Relaxed structures from a DFT study of the step O-H* + HfCl4 → O-HfCl3* + HCl on Si0.5Ge0.5(100), with OH on each dimer's Si and H on its Ge, on alternate sides of the row

They can include metastable forms, forms that only their symmetry keeps from distorting, and reference structures, such as a clean host or a free molecule. Many lattices were held, and may come from another functional. Learned potentials proposed many of the starting structures, and made any amorphous part.

A slab (3 Cl, 28 Ge, 23 H, 1 Hf, 4 O and 28 Si atoms), relaxed in r2SCAN+rVV10 with the first 32 atoms held:
87
Lattice="11.0667 0 0 0 11.0667 0 0 0 24" pbc="T T F"
H 3.598 0.842 4.765
H 9.121 0.841 4.756
H 4.704 1.916 4.771
H 10.257 1.954 4.786
H 0.807 3.582 4.787
H 6.372 3.599 4.767
H 1.93 4.685 4.779
H 7.483 4.721 4.796
H 9.133 6.326 4.794
H 3.584 6.371 4.75
H 4.724 7.488 4.786
H 10.237 7.505 4.794
H 0.831 9.102 4.799
H 6.342 9.119 4.792
H 1.928 10.234 4.767
H 7.467 10.225 4.768
Ge 2.767 0 5.709
Ge 8.3 0 5.709
Si 0 2.767 5.709
Ge 5.533 2.767 5.709
Ge 2.767 5.533 5.709
Si 8.3 5.533 5.709
Si 0 8.3 5.709
Si 5.533 8.3 5.709
Si 1.383 1.383 7.093
Ge 6.917 1.383 7.093
Si 4.15 4.15 7.093
Ge 9.683 4.15 7.093
Si 1.383 6.917 7.093
Si 6.917 6.917 7.093
Ge 4.15 9.683 7.093
Ge 9.683 9.683 7.093
Si 2.723 2.808 8.425
Si 8.254 8.303 8.44
Ge 0.001 0.043 8.514
Ge 8.334 2.738 8.543
Si 0.052 5.515 8.455
Ge 5.537 5.53 8.474
Ge 2.756 8.276 8.497
Si 5.546 11.05 8.471
Ge 9.661 6.9 9.743
Ge 4.113 1.389 9.751
Si 6.934 4.159 9.823
Si 1.402 9.702 9.817
Si 1.368 4.128 9.882
Ge 6.903 9.667 9.926
Si 9.719 1.394 9.983
Ge 4.169 6.917 9.976
Ge 5.533 2.777 11.144
Si 8.271 5.544 11.12
Ge 11.051 8.328 11.124
Si 2.768 11.052 11.129
Si 0.045 2.759 11.322
Ge 2.733 5.487 11.367
Si 5.54 8.303 11.402
Ge 8.341 11.058 11.392
Si 1.446 1.288 12.582
Ge 9.639 4.222 12.598
Si 6.978 6.835 12.613
Si 4.084 9.762 12.603
Ge 6.837 1.427 12.706
Ge 4.218 4.089 12.731
Ge 1.308 6.993 12.683
Si 9.77 9.606 12.677
Si 5.005 0.426 13.889
Ge 3.26 2.166 13.905
Ge 7.787 3.323 13.923
Si 6.069 5.076 13.913
Si 10.522 6.057 13.854
Ge 8.784 7.784 13.886
Ge 2.255 8.895 13.898
Si 0.473 10.611 13.851
H 8.391 8.127 15.331
H 2.656 8.531 15.347
H 2.824 2.499 15.357
H 8.206 2.986 15.376
O 10.928 5.587 15.401
O 5.362 10.922 15.403
O 11.033 11.038 15.366
O 5.791 5.463 15.494
H 0.418 0.694 15.815
H 4.899 5.716 15.757
H 5.872 0.427 15.984
Hf 0.542 5.029 17.064
Cl 2.827 5.486 17.081
Cl 0.158 2.742 17.304
Cl 10.537 6.213 18.732

A slab (3 Cl, 28 Ge, 23 H, 1 Hf, 4 O and 28 Si atoms), relaxed in rev-vdW-DF2 with the first 32 atoms held:
87
Lattice="11.0667 0 0 0 11.0667 0 0 0 24" pbc="T T F"
H 3.598 0.842 4.765
H 9.121 0.841 4.756
H 4.704 1.916 4.771
H 10.257 1.954 4.786
H 0.807 3.582 4.787
H 6.372 3.599 4.767
H 1.93 4.685 4.779
H 7.483 4.721 4.796
H 9.133 6.326 4.794
H 3.584 6.371 4.75
H 4.724 7.488 4.786
H 10.237 7.505 4.794
H 0.831 9.102 4.799
H 6.342 9.119 4.792
H 1.928 10.234 4.767
H 7.467 10.225 4.768
Ge 2.767 0 5.709
Ge 8.3 0 5.709
Si 0 2.767 5.709
Ge 5.533 2.767 5.709
Ge 2.767 5.533 5.709
Si 8.3 5.533 5.709
Si 0 8.3 5.709
Si 5.533 8.3 5.709
Si 1.383 1.383 7.093
Ge 6.917 1.383 7.093
Si 4.15 4.15 7.093
Ge 9.683 4.15 7.093
Si 1.383 6.917 7.093
Si 6.917 6.917 7.093
Ge 4.15 9.683 7.093
Ge 9.683 9.683 7.093
Si 2.722 2.81 8.438
Ge 0.008 0.044 8.548
Si 0.058 5.516 8.474
Ge 5.544 5.523 8.5
Ge 2.75 8.273 8.53
Si 8.251 8.296 8.458
Si 5.544 11.052 8.498
Ge 8.335 2.738 8.584
Ge 4.107 1.391 9.8
Ge 9.66 6.895 9.788
Si 1.366 4.123 9.907
Si 6.935 4.162 9.888
Si 1.406 9.705 9.879
Si 9.728 1.396 10.039
Ge 4.176 6.914 10.032
Ge 6.901 9.662 9.966
Ge 5.532 2.78 11.235
Si 8.268 5.547 11.197
Ge 11.051 8.328 11.205
Si 2.77 11.048 11.206
Si 0.058 2.76 11.373
Ge 2.727 5.473 11.431
Si 5.544 8.303 11.477
Ge 8.349 11.053 11.461
Si 1.443 1.29 12.659
Ge 9.649 4.217 12.68
Si 6.981 6.844 12.702
Si 4.089 9.757 12.686
Ge 6.844 1.416 12.819
Ge 1.317 6.989 12.791
Si 9.767 9.605 12.779
Ge 4.212 4.098 12.854
Si 5.007 0.4 14.004
Ge 3.25 2.151 14.034
Si 6.074 5.102 14.034
Si 10.517 6.057 13.967
Ge 8.774 7.794 14.008
Ge 2.262 8.91 14.026
Si 0.459 10.632 13.953
Ge 7.798 3.327 14.057
O 10.985 0.012 15.468
H 2.781 2.478 15.499
H 8.239 2.991 15.527
O 10.924 5.565 15.526
H 8.362 8.146 15.46
H 2.685 8.543 15.49
O 5.365 10.851 15.519
O 5.809 5.523 15.627
H 0.372 0.738 15.933
H 4.9 5.738 15.906
H 5.884 0.347 16.119
Hf 0.533 5.04 17.212
Cl 2.824 5.522 17.237
Cl 0.163 2.746 17.494
Cl 10.496 6.255 18.849

A slab (3 Cl, 28 Ge, 23 H, 1 Hf, 4 O and 28 Si atoms), relaxed in PBEsol with the first 32 atoms held:
87
Lattice="11.0667 0 0 0 11.0667 0 0 0 24" pbc="T T F"
H 3.598 0.842 4.765
H 9.121 0.841 4.756
H 4.704 1.916 4.771
H 10.257 1.954 4.786
H 0.807 3.582 4.787
H 6.372 3.599 4.767
H 1.93 4.685 4.779
H 7.483 4.721 4.796
H 9.133 6.326 4.794
H 3.584 6.371 4.75
H 4.724 7.488 4.786
H 10.237 7.505 4.794
H 0.831 9.102 4.799
H 6.342 9.119 4.792
H 1.928 10.234 4.767
H 7.467 10.225 4.768
Ge 2.767 0 5.709
Ge 8.3 0 5.709
Si 0 2.767 5.709
Ge 5.533 2.767 5.709
Ge 2.767 5.533 5.709
Si 8.3 5.533 5.709
Si 0 8.3 5.709
Si 5.533 8.3 5.709
Si 1.383 1.383 7.093
Ge 6.917 1.383 7.093
Si 4.15 4.15 7.093
Ge 9.683 4.15 7.093
Si 1.383 6.917 7.093
Si 6.917 6.917 7.093
Ge 4.15 9.683 7.093
Ge 9.683 9.683 7.093
Si 2.718 2.813 8.422
Si 8.25 8.304 8.441
Ge 0.004 0.043 8.523
Si 0.051 5.518 8.457
Ge 5.542 5.526 8.483
Ge 2.756 8.273 8.506
Si 5.545 11.051 8.476
Ge 8.337 2.735 8.555
Ge 4.107 1.393 9.754
Si 6.939 4.159 9.842
Ge 9.656 6.901 9.752
Si 1.404 9.701 9.833
Si 1.364 4.13 9.881
Ge 6.903 9.669 9.934
Si 9.723 1.392 10
Ge 4.173 6.915 9.992
Si 8.272 5.547 11.145
Ge 11.048 8.329 11.146
Si 2.772 11.051 11.142
Ge 5.532 2.775 11.162
Si 0.049 2.763 11.328
Ge 2.727 5.483 11.378
Si 5.545 8.304 11.418
Ge 8.345 11.053 11.412
Si 1.443 1.287 12.584
Ge 9.645 4.221 12.618
Si 6.979 6.839 12.636
Si 4.088 9.761 12.615
Ge 6.836 1.423 12.73
Ge 1.311 6.996 12.707
Si 9.769 9.603 12.709
Ge 4.213 4.089 12.752
Si 4.999 0.421 13.91
Ge 3.253 2.156 13.919
Ge 7.78 3.332 13.943
Si 6.06 5.085 13.937
Si 10.524 6.059 13.885
Ge 8.786 7.779 13.915
Ge 2.255 8.91 13.916
Si 0.474 10.622 13.869
H 2.801 2.493 15.38
H 8.205 2.993 15.408
O 10.948 5.587 15.443
H 8.385 8.126 15.364
H 2.664 8.545 15.376
O 5.346 10.91 15.434
O 11.043 11.063 15.394
O 5.767 5.496 15.519
H 0.401 0.77 15.811
H 4.839 5.573 15.812
H 5.848 0.433 16.022
Hf 0.575 5.035 17.106
Cl 2.848 5.538 17.165
Cl 0.251 2.745 17.348
Cl 10.548 6.171 18.786
